(0001)-oriented VCo<sub>3</sub>Ni<sub>3</sub> surface in P6<sub>3</sub>/m, no. 176, 10.0 Å film | DFT-PBEsol (remark: doubtful) | density of states within about 0.2 eV of the Fermi energy 0.996 states/eV per atom | spin polarization around the Fermi energy -40.70 % | maximum site-projected spin moment 1.542 μB
CsIO3 in Pmn21, (110) surface, 15.0 Å film | DFT-PBEsol | ionization energy 5.76 eV
pyrite-type PdN<sub>2</sub> | DFT-HSE06 | theoretical widest band gap in the vicinity of the Fermi level 0.200 eV | theoretical energy gap between occupied and unoccupied states 0.200 eV
keatite (SiO2) in P43212, Fe substituting for Si (site 1 of 2), 1 in 12 | DD-r²SCANH | theoretical energy gap between occupied and unoccupied states 4.106 eV | net spin magnetisation per cell 4 μB | maximum site-projected spin moment 3.704 μB
(101)-oriented V<sub>5</sub>Cr<sub>4</sub>Zn surface in P4/mmm, no. 123, 11.4 Å film | DFT-HSE06 | work function 3.70 eV
Ti2In in P63/mmc | DFT-PBEsol | formation energy per atom -0.16 eV/atom
Ti6Co5Cu in Immm | DFT-r2SCAN | lowest zone-center optical phonon frequency (negative if imaginary) 88.25 cm-1
PtPd2Al in I4/mcm, Ga substituting for Pt, 1 in 8 | DFT-r2SCAN | unit cell dimension a 5.440 Å | cell length c 7.881 Å | average nearest-neighbor distance at the 12-coordinate dopant site 2.751 Å | relative change in mean atomic volume 0.096 %
Cs3Cl2Br in P-3m1, (10-10) surface, 12.8 Å film | HISS | theoretical E<sub>g</sub> 4.99 eV
Cr2Hf2WC5 in R-3m, Mo substituting for W, 1 in 4 | r²SCAN+rVV10 (remark: doubtful: it includes the strain energy of another functional's geometry) | substitutional energy -0.10 eV
(110)-oriented Ti<sub>3</sub>NSe surface in Cmcm, no. 63, 12.2 Å film | DFT-PBEsol | work function 3.60 eV
(100)-oriented Ag<sub>4</sub>Zn<sub>2</sub>Ga<sub>5</sub> surface in C2/m, no. 12, 9.5 Å film | DFT-r2SCAN | theoretical E<sub>g</sub> 0.00 eV
K<sub>2</sub>LaBiSe<sub>4</sub> in P2/m, no. 10 | DFT-PBEsol | Debye temperature from elastic wave velocities 211.5 K
(11-20)-oriented MgLaCuP<sub>2</sub> surface in P3m1, no. 156, 6.2 Å film | DFT-PBEsol | electron affinity (EA) 3.40 eV
Li2SnS2Se in Cmc21 | PBEsol+D3 | reciprocal of the direction-averaged inverse hole effective mass 0.630 mₑ
Ti4AlC3 in P63/mmc, B substituting for C (site 1 of 2), 16.7% B | DFT-r2SCAN | density of states within about 0.4 eV of the Fermi energy 0.359 states/eV per atom